crystal	symmetry	system	functional	remark	result
reaction CO* → C* + O* on Rh(111) precovered with 4.0 CHC per nm²	-	simulation cell of 1.01 nm² in the surface plane	RPBE//rev-vdW-DF2	the surface itself rearranges; the layer rearranges into a lower form than its reference; the barrier may be too high, as the path starts above the reactants' lowest state; the layer rearranges into a higher form than its reference, and a lower one may exist	reverse activation barrier from the separately adsorbed products 1.82 eV
elemental silicon (Si)	#227	intrinsic stacking fault (ISF) on (111), 10×10²⁰ e⁻/cm³ in the conduction band	LDA on r2SCAN geometries	not checked against measurements	fault energy 46.7 mJ/m²
reaction Ru(PhEt)(chd)* → Ru(PhEt)* + chd* on Ru(0001)	-	PhEt: ethylbenzene, chd: 1,3-cyclohexadiene	r2SCAN+rVV10//rev-vdW-DF2	this method puts whole depositions too far uphill	reaction energy (each species adsorbed separately) -2.41 eV
the reactant complex of the gas-phase oxidative addition Ru(PhEt) + CH3CH2I → Ru(C2H5)(PhEt)I	-	triplet; PhEt: ethylbenzene	PW6B95-D3(BJ)//ωB97X-D3(BJ) (ωB97X-V for some structures)	not checked against measurements	enthalpy at 298 K relative to the separated reactants -91.4 kJ/mol
low-density non-crystalline InGaZnO$_4$ (mass density 4.75 g/cm³)	-	O atom (bonded to 2 Ga and 1 Zn; 3.76 Å from the defect) at interstitial H (charge -1; as H on metal; nearest metals In at 1.7 Å, Zn at 3.2 Å, Ga at 3.4 Å, Ga at 3.7 Å and Zn at 3.8 Å)	LAK on r2SCAN geometries	such values missed their lab check; a learned potential made the glass; usually not the lowest form at this charge	quadrupole coupling C_Q of ¹⁷O -4.26 MHz
amorphous SiO$_2$ with 4.1 OH/nm²	-	reaction Ru(chd)(CO)3 → Ru(chd)(CO)2* + CO (Ru(chd)(CO)3 = tricarbonyl(1,3-cyclohexadiene)ruthenium) at a full inhibitor layer of trimethoxy(propyl)silane (bound by Si(nPr)(OMe)3 + H* → SiC5H13O2* + CH4O; 2.8 per nm²), less one molecule per cell,, lateral cell area: 1.45 nm²	rev-vdW-DF2//r2SCAN+rVV10	not checked against measurements; an unconfirmed saddle; one patch of a glass that a learned potential made; the slab has a lower form	transition-state energy (relative to the separated reactants) 1.00 eV; activation barrier (from the adsorbed state) 1.66 eV; shift of the transition-state energy by the inhibitor (inhibited less uninhibited surface, each at its best site) 0.01 eV
Be-substituted polar orthorhombic HfO$_2$ with Be on 3.12% of cation sites and 1.56% of the O sites vacant to compensate it	-	(111) thin film under 0% biaxial strain, one quasirandom Hf$_{31}$BeO$_{63}$ supercell	PBEsol	not checked against measurements	lattice constant a 5.236 Å; lattice constant b 5.030 Å; lattice constant c 5.023 Å
gaseous iPr-fmd	-	name: the neutral radical of the N,N'-diisopropylformamidinato ligand	ωB97M-V//ωB97X-D3(BJ)	-	N 2p share of the orbital emptied by vertical ionization 83 %; C 2p share of the orbital emptied by vertical ionization 12 %; root-mean-square radius of the orbital emptied by vertical ionization 1.9 Å
one F atom replacing one O atom in amorphous In-Ga oxide (In:Ga atomic ratio 1:2)	-	average over sites, Fermi energy at the conduction band bottom, with respect to ½F$_2$ and ½O$_2$	DD-PBE0	a learned potential made the glass; not checked against measurements; some sites trap no further electrons	formation energy (charge +1) -0.05 eV
amorphous In-Ga oxide (In:Ga = 2:1)	-	O atom (neighbours Ga at 1.89 Å (which has 4 O), Ga at 1.93 Å (4 O), In at 2.17 Å (5 O), In at 2.56 Å (5 O); 1.69 Å from the defect) at an O vacancy (charge +2; the missing O was bonded to 3 In and 1 Ga; nearest metals In at 2.1 Å, Ga at 2.1 Å, In at 2.4 Å, In at 2.7 Å and Ga at 3.1 Å)	r2SCAN ΔSCF	not checked against measurements; a learned potential made the glass; without the cell's charged background, about 0.2 eV higher per unit of positive charge	core-level O 1s binding-energy shift (relative to its element's mean in the defect-free film) 1.27 eV
amorphous 5:1:3 indium-gallium-zinc oxide	-	O atom (bonded to 2 In and 2 Zn; 2.82 Å from the defect) at an O vacancy holding one H (charge +1; as H on metal; the missing O was bonded to 3 In and 1 Ga; nearest metals Ga at 1.8 Å, In at 2.2 Å, In at 2.3 Å, In at 2.3 Å and In at 3.4 Å)	HSE06 on r2SCAN geometries	such values missed their lab check; a learned potential made the glass; the sign means little, as η is near 1	quadrupole coupling C_Q of ¹⁷O 2.61 MHz
gaseous [TaH5]2	-	-	PBE0-D3(BJ)	-	dipole moment 4.07 D; HOMO energy -7.88 eV; theoretical HOMO-LUMO gap 4.75 eV; zero-point energy 190.9 kJ/mol; standard entropy at 298 K 349 J/(mol K); harmonic wavenumber of the strongest infrared band 1716 cm-1